Calculated properties

HSE06 hybrid DFT run on Ba3Zn6Si4TeO20(010) slab in C2/m, outermost layer Zn, subsurface 2 O, from the bulk band edges finished: E_vac − E_VBM = 6.3 eV
HSE06 hybrid DFT run on ordered Hg0.25Zn0.75Se(010) slab in Pmn2_1, outermost layer Zn2Se2, subsurface Se, from the bulk band edges finished: E_vac − E_VBM = 6.2 eV
HSE06 hybrid DFT run on AgScSnS4(001) slab in Imma, outermost layer Ag, subsurface 2 S, from the bulk band edges finished: E_vac − E_VBM = 6.0 eV
HSE06 hybrid DFT run on ordered Mg0.25Hg0.75Te(100) slab in P-43m, outermost layer half a layer of Hg, subsurface 2 Te, from the bulk band edges finished: E_vac − E_VBM = 5.4 eV
r²SCAN+U+rVV10 run on BiI3-type iron trichloride(10-17) slab, outermost layer Cl, subsurface Cl and Fe, from the bulk band edges finished: E_vac − E_VBM = 8.1 eV
r²SCAN+U run on tusionite (MnSn(BO3)2), (10-14) facet, outermost layer O, subsurface O and MnSnB2O2, from the bulk band edges finished: E_vac − E_VBM = 6.8 eV
r2SCAN meta-GGA run on Sr2Fe3O3Se2 in Pbam, (100) surface, ending in Fe over O, from the bulk band edges finished: E_vac − E_VBM = 3.4 eV
r2SCAN meta-GGA run on AgB2S4O16(100) slab in P-1, outermost layer O, subsurface SO2, from the bulk band edges finished: E_vac − E_VBM = 8.9 eV
r2SCAN meta-GGA run on nowackiite (Cu6Zn3As4S12), (11-20) facet, outermost layer As, subsurface S and ZnS, from the bulk band edges finished: E_vac − E_VBM = 5.0 eV
r2SCAN meta-GGA run on BaNi2S4(001) slab in P2_1/m, outermost layer half a layer of BaS, subsurface BaS, from the bulk band edges finished: E_vac − E_VBM = 3.9 eV
HSE06 hybrid DFT run on La3NbO7 in C2221, (001) surface, ending in La2O3 over O, from the bulk band edges finished: E_vac − E_VBM = 4.8 eV
r2SCAN meta-GGA run on barium magnesium tetrafluoride(100) slab in Cmcm, outermost layer BaMgF4, subsurface BaMgF4, from the bulk band edges finished: E_vac − E_VBM = 7.3 eV
HSE06 hybrid DFT run on C9H10AgNO2 in P21, (011) surface, ending in H over H, half a plane of H and C2H, from the bulk band edges finished: E_vac − E_VBM = 6.1 eV
HSE06 hybrid DFT run on AgBiF4(100) slab in P4/mmm, outermost layer half a layer of AgF2, subsurface BiF2, from the bulk band edges finished: E_vac − E_VBM = 7.6 eV
r2SCAN meta-GGA run on BaSiF6 in R-3m, (11-20) surface, ending in 2 F over BaSiF2, from the bulk band edges finished: E_vac − E_VBM = 9.3 eV
r2SCAN meta-GGA run on LuMoO4Br(001) slab in P-1, outermost layer O, subsurface Br and Mo, from the bulk band edges finished: E_vac − E_VBM = 7.9 eV
r2SCAN meta-GGA run on dicalcium aluminosilicate(001) slab in P2_1, outermost layer O, subsurface CaSiO, from the bulk band edges finished: E_vac − E_VBM = 7.2 eV
r2SCAN meta-GGA run on anti-bixbyite triberyllium dinitride(110) slab, outermost layer Be2N, subsurface Be2N2, from the bulk band edges finished: E_vac − E_VBM = 5.4 eV
HSE06 hybrid DFT run on Sc3SbO7(110) slab in C222_1, outermost layer half a layer of O, subsurface O, O, 2 Sc, 2 Sc, O, O, 2 O and 2 O, from the bulk band edges finished: E_vac − E_VBM = 7.9 eV
HSE06 hybrid DFT run on vacancy-ordered double perovskite cesium hexaiodohafnate(111) slab, outermost layer CsI3, subsurface Hf, from the bulk band edges finished: E_vac − E_VBM = 6.1 eV
HSE06 hybrid DFT run on Ag2CdSnSe3S in Cm, (11-2) surface, ending in Se over Sn, Se and Ag, from the bulk band edges finished: E_vac − E_VBM = 5.8 eV
r²SCAN+rVV10 run on C5H6N3NaO7 in P21/m, (011) surface, ending in half a plane of H over O, half a plane of H and Na, from the bulk band edges finished: E_vac − E_VBM = 6.1 eV
HSE06 hybrid DFT run on Ho2ZnS4(001) slab in Pnma, outermost layer Zn, subsurface half a layer of S, S and 4 Ho, from the bulk band edges (remark: 4f levels left out) finished: E_vac − E_VBM = 6.7 eV
r²SCAN+rVV10 run on C24H26Cd2N4O10(-111) slab in P-1, outermost layer H, subsurface 2 H, from the bulk band edges finished: E_vac − E_VBM = 6.4 eV